Simulation summary

crystal	case	functional	remark	bond dissociation energy at 0 K [eV]
gas-phase dissociation Nb(NEt2)2 → Nb(NEt2) + NEt2	-	PBE0-D3(BJ)//ωB97X-D3(BJ)	not checked against measurements	3.55
gas-phase dissociation Hf(NHMe)4 → Hf(NHMe)3 + NHMe	-	B2GP-PLYP-D3(BJ)//ωB97X-D3(BJ)	not checked against measurements	4.32
gas-phase dissociation AlMe(NH2)2 → Al(NH2)2 + CH3	-	ωB97M-V//ωB97X-D3(BJ)	not checked against measurements	3.77
the gas-phase dissociation PdBr2 → PdBr + Br	-	CCSD(T)//ωB97X-D3(BJ)	not checked against measurements	1.92
the gas-phase dissociation InHI2 → InI2 + H	-	r²SCAN-D4//ωB97X-D3(BJ)	not checked against measurements	2.56
the gas-phase dissociation HfCp2(OMe)2 → HfCp2(OMe) + OCH3	-	r²SCAN-D4//ωB97X-D3(BJ)	not checked against measurements	4.11
gas-phase dissociation ZnCl(acac) → Zn(acac) + Cl	acac: acetylacetonato	r²SCAN-D4//ωB97X-D3(BJ)	not checked against measurements	4.56
dissociation of gaseous WOF4(AsH3) into WOF4 and AsH3	-	PBE0-D3(BJ)//ωB97X-D3(BJ)	not checked against measurements	0.36
the gas-phase dissociation ZrCl2(OMe) → ZrCl2 + OCH3	-	r²SCAN-D4//ωB97X-D3(BJ)	not checked against measurements	5.09
gas-phase dissociation HfCl2(NEtMe) → HfCl(NEtMe) + Cl	-	ωB97M-V//ωB97X-D3(BJ)	not checked against measurements; the spin-orbit correction may lower a closed shell slightly too much	5.13
gas-phase dissociation Hf(NMe2)3(OiPr) → Hf(NMe2)2(OiPr) + NMe2	-	B2GP-PLYP-D3(BJ)//ωB97X-D3(BJ)	not checked against measurements	4.16
gas-phase dissociation InMe2(Me-amd) → InMe(Me-amd) + CH3	Me-amd: N,N'-dimethylacetamidinato	ωB97M-V//ωB97X-D3(BJ)	not checked against measurements	2.82